Computed values

Formula  Case  Method  Remark  Solute segregation energy, referenced to a substitutional site in bulk Cu (negative values favour segregation) [eV]
magnesium at a Σ = 19 (331)[1$\bar{1}$0] symmetrical tilt boundary in an fcc copper bicrystal  solute on the Cu site 2.3 Å away from the interface plane, boundary area of 1.11 nm² per solute atom  DFT-r2SCAN  this method missed its lab check  -0.35